Computed values

1. Zr2Ta2Mn3 intermetallic [P3m1]: r2SCAN density ρ 9.71 g cm⁻³, ΔE vs. competing phases 105 meV atom⁻¹, cohesive energy per atom 5.29 eV per atom, electronic density of states at the Fermi level N(EF) 0.71 per eV per atom
2. strontium oxide (Sr5O4) [P4/nmm]: r2SCAN E_f -2.62 eV per atom
3. silver cobalt fluoride (Ag5Co3F14) [R-3m]: r2SCAN density ρ 5.48 g cm⁻³, cohesive energy per atom 3.61 eV per atom, electronic density of states at the Fermi level N(EF) 0.231 per eV per atom
4. Be3(BO3)(CO3)(OH) [P21]: HSE06 HSE06 Young's modulus 113 GPa, HSE06 shear modulus G 45 GPa, K_HSE06 76 GPa, specific modulus 59.1 GPa cm³/g